Calculated properties

Q: What does DFT (PBE) give for Ba2FeNbO6 [Amm2] (-0.5% biaxial strain in the (001) plane)?
A: The maximum distance from Fe to its first-shell neighbors is 2.249 angstrom and the out-of-plane strain ε_⊥ for the (001) orientation is 0.284 %.

Q: What does DFT (PBE) give for ZrMo3Fe3Si6 [Cmm2] (at 10 GPa) (remark: not the ground state)?
A: The maximum distance from Fe to its first-shell neighbors is 2.661 angstrom and the volume strain ε_V is -4.996 %.

Task: estimate the DFT (PBE) result for orthorhombic Cs2MnFeS4 [#44] (-3% isotropic strain within the (001) plane) (remark: not the ground state).
Answer: maximum distance from Fe to its first-shell neighbors 2.215 angstrom and out-of-plane strain ε_⊥ for the (001) orientation 0.752 %

Task: estimate the DFT (PBEsol) result for orthorhombic FePtNi2 [#25] (under uniaxial strain of +1.5% in the [100] direction).
Answer: maximum distance from Fe to its first-shell neighbors 2.654 angstrom and average strain perpendicular to the loading direction -0.528 %